Simulation summary

Q: What does r2SCAN give for Ag4Lu [I4/m]?
A: The elastic modulus c16 is -11.2 GPa.

Q: What does r2SCAN give for Sn2Ni2Sr2N [C2/m]?
A: The elastic modulus c11 is 59.8 GPa, the elastic modulus c12 is 40.6 GPa, the elastic modulus c13 is 31.8 GPa, the elastic modulus c22 is 104 GPa, the elastic modulus c23 is 55.7 GPa and the elastic modulus c33 is 92.4 GPa.

Q: What does r2SCAN give for Sn2PtSr [P21/m]?
A: The elastic modulus c44 is 32.5 GPa, the elastic modulus c55 is 15.7 GPa, the elastic modulus c66 is 26.4 GPa, the elastic modulus c15 is -0.2 GPa, the elastic modulus c25 is 0.5 GPa and the elastic modulus c35 is 0.2 GPa.

Q: What does r2SCAN give for IrBa2O6 [Fm-3m]?
A: The elastic modulus c11 is 88.1 GPa, the elastic modulus c12 is 51.8 GPa and the elastic modulus c44 is 28.0 GPa.

Task: estimate the r2SCAN+rVV10 result for ZnKAs [P63/mmc].
Answer: elastic modulus c11 115 GPa, elastic modulus c12 32.1 GPa, elastic modulus c13 11.0 GPa, elastic modulus c33 45.5 GPa and elastic modulus c44 18.2 GPa

Task: estimate the r2SCAN+rVV10 result for AlGeSe [R-3m].
Answer: elastic modulus c11 113 GPa, elastic modulus c12 31.9 GPa, elastic modulus c13 12.9 GPa, elastic modulus c33 42.2 GPa, elastic modulus c44 11.8 GPa and elastic modulus c14 -1.3 GPa

Task: estimate the r2SCAN result for Er2Fe17C3 [R-3m].
Answer: elastic modulus c11 256 GPa, elastic modulus c12 95.2 GPa, elastic modulus c13 98.0 GPa, elastic modulus c33 309 GPa, elastic modulus c44 77.9 GPa and elastic modulus c14 -0.6 GPa

Q: What does r2SCAN give for MoTi4C4N [R-3m]?
A: The elastic modulus c11 is 563 GPa, the elastic modulus c12 is 143 GPa, the elastic modulus c13 is 160 GPa, the elastic modulus c33 is 546 GPa, the elastic modulus c44 is 214 GPa and the elastic modulus c14 is 15.6 GPa.

Task: estimate the r2SCAN result for HfTi3Bi [C2/m].
Answer: elastic modulus c46 0.4 GPa

Q: What does r2SCAN give for WBaN3 [C2/m]?
A: The elastic modulus c44 is 62.4 GPa, the elastic modulus c55 is 43.2 GPa, the elastic modulus c66 is 40.7 GPa, the elastic modulus c15 is -12.8 GPa, the elastic modulus c25 is 2.3 GPa and the elastic modulus c35 is -1.8 GPa.

Q: What does r2SCAN give for AlScTeO6 [P-31c]?
A: The elastic modulus c11 is 361 GPa, the elastic modulus c12 is 138 GPa, the elastic modulus c13 is 109 GPa, the elastic modulus c33 is 242 GPa, the elastic modulus c44 is 106 GPa and the elastic modulus c15 is 16.5 GPa.

Task: estimate the r2SCAN+rVV10 result for BiNiZr [Pmma] (remark: elastically unstable).
Answer: elastic modulus c11 116 GPa, elastic modulus c12 70.3 GPa, elastic modulus c13 24.9 GPa, elastic modulus c22 163 GPa, elastic modulus c23 12.6 GPa and elastic modulus c33 65.7 GPa

Q: What does r2SCAN give for Nb2O3 [C2/c]?
A: The elastic modulus c46 is 20.8 GPa.

Q: What does r2SCAN give for LaPdCd2 [Cmcm]?
A: The elastic modulus c44 is 36.3 GPa, the elastic modulus c55 is 51.6 GPa and the elastic modulus c66 is 27.0 GPa.

Task: estimate the r2SCAN result for Ir3Co3W2 [Pm].
Answer: elastic modulus c44 133 GPa, elastic modulus c55 161 GPa, elastic modulus c66 120 GPa, elastic modulus c15 6.6 GPa, elastic modulus c25 23.1 GPa and elastic modulus c35 -26.1 GPa

Q: What does r2SCAN+rVV10 give for cotunnite-type SnCl2 [Pnma]?
A: The elastic modulus c44 is 10.3 GPa, the elastic modulus c55 is 4.4 GPa and the elastic modulus c66 is 23.4 GPa.

Q: What does r2SCAN+U give for Rb2FeF4 [I4/mmm]?
A: The elastic modulus c11 is 82.0 GPa, the elastic modulus c12 is 21.8 GPa, the elastic modulus c13 is 25.1 GPa, the elastic modulus c33 is 80.1 GPa, the elastic modulus c44 is 11.0 GPa and the elastic modulus c66 is 19.7 GPa.

Q: What does r2SCAN give for Hf7Ca2O16 [R-3]?
A: The elastic modulus c15 is 22.7 GPa.

Q: What does r2SCAN give for Al2GaTa [I4/mmm]?
A: The elastic modulus c11 is 270 GPa, the elastic modulus c12 is 117 GPa, the elastic modulus c13 is 57.2 GPa, the elastic modulus c33 is 306 GPa, the elastic modulus c44 is 106 GPa and the elastic modulus c66 is 151 GPa.

Q: What does r2SCAN give for CaCu2Sn [P63/mmc]?
A: The elastic modulus c11 is 147 GPa, the elastic modulus c12 is 66.5 GPa, the elastic modulus c13 is 14.5 GPa, the elastic modulus c33 is 68.0 GPa and the elastic modulus c44 is 20.0 GPa.

Q: What does r2SCAN give for SnSc3N [Cmmm]?
A: The elastic modulus c11 is 208 GPa, the elastic modulus c12 is 40.9 GPa, the elastic modulus c13 is 55.7 GPa, the elastic modulus c22 is 205 GPa, the elastic modulus c23 is 53.5 GPa and the elastic modulus c33 is 240 GPa.

Q: What does r2SCAN+U give for α-LiVO5P?
A: The elastic modulus c11 is 128 GPa, the elastic modulus c12 is 59.6 GPa, the elastic modulus c13 is 82.6 GPa, the elastic modulus c22 is 149 GPa, the elastic modulus c23 is 52.9 GPa and the elastic modulus c33 is 180 GPa.

Task: estimate the r2SCAN result for AgCaF4 [I41/a].
Answer: elastic modulus c11 147 GPa, elastic modulus c12 103 GPa, elastic modulus c13 42.2 GPa, elastic modulus c33 55.4 GPa, elastic modulus c44 18.9 GPa and elastic modulus c66 47.1 GPa

Q: What does r2SCAN give for CoNiSb4 [P2/m]?
A: The elastic modulus c46 is -2.3 GPa.